At the LAK level, an isolated sheet of PTeAsSe2 (remark: doubtful: the k-points may have missed a band edge, or a crossing of bands) shows an ionization potential of 4.66 eV.
According to GGA-PBE, MoCoNiSi6 (I4mm) has a DOS within ~0.2 eV of EF of 0.320 states/eV per atom.
According to GGA-PBEsol, Si5C3Ge2 (I-4m2) (+0.8% biaxial strain in the (001) plane) has an a-axis length of 3.340 angstrom, a cell length c of 24.92 angstrom, a D_calc of 3.844 g/cm3, an average distance from each atom to its closest neighbor of 2.021 angstrom, a d_min(Ge–first shell) of 2.317 angstrom and a longest center-to-vertex distance in the Ge coordination polyhedron of 2.323 angstrom.
According to PBE+D3(BJ), AlSbO4 (P3121) has a calculated minimum direct band gap of 2.720 eV.
According to LDA, Pb3S2Te (I4/mmm) has an a-axis length of 4.290 angstrom, a cell length c of 18.04 angstrom, a D_calc of 8.136 g/cm3 and an average distance from each atom to its closest neighbor of 2.921 angstrom.
At the GGA-PBEsol level, ordered WGe0.5Si1.5 (Pm) (+3% uniaxial strain along [001]) shows a volume of 14.0 Å³/atom.
According to rVV10, NbWSe4 (P-6m2) has a formation enthalpy of -0.62 eV atom⁻¹.
At the GGA-PBE level, ordered Si0.5Ge0.5 (R-3m) shows a harmonic average of the effective mass of holes over crystal directions of 0.104 mₑ.
According to optB88-vdW, Tl2SbBi (P4/mmm) (-2% uniaxial strain along [001]) has a DOS within ~0.2 eV of EF of 0.475 states/eV per atom and a Fermi velocity averaged over the Fermi surface of 6.466 10⁵ m/s.
At the rSCAN level, Pt2Si (P63/mmc) (at 16 GPa) shows a DOS within ~0.2 eV of EF of 0.442 states/eV per atom.
At the SevenNet-l3i5 (machine-learned potential) level, MgCdZnTe3 (P3m1) (-0.5% biaxial strain in the (0001) plane) shows a ΔE vs. the undeformed cell of 0.370 meV atom⁻¹ and a mean biaxial stress (tension positive) of -0.353 GPa.
At the LDA level, Na2O (Pnma) (+2% uniaxial strain along [100]) shows an electron effective mass of 0.28 mₑ.
According to MACE-MPA-0 (machine-learned potential), a sheet of HfS2 (+1.5% uniaxial strain in its plane, at right angles to a shortest lattice vector) (remark: without LO-TO splitting) has a highest phonon wavenumber at q = 0 (without LO–TO splitting) of 321 cm⁻¹.
At the MACE-MPA-0 (machine-learned potential) level, ScIrSi3 (I4mm) shows a volume of 16.2 Å³/atom.
At the PET-MAD-S 1.6 (machine-learned potential) level, CuBi (P63/mmc) (+2.4% uniaxial strain along [1-100]) shows a volume of 21.4 Å³/atom.
At the GGA-PBEsol level, Ba2SrTi3O9 (P4mm) (-2.4% biaxial strain in the (001) plane) shows an a-axis length of 3.850 angstrom, a cell length c of 12.51 angstrom, a D_calc of 5.821 g/cm3, an average distance from each atom to its closest neighbor of 2.044 angstrom, a d_min(Ti–first shell) of 1.803 angstrom and a longest center-to-vertex distance in the Ti coordination polyhedron of 2.428 angstrom.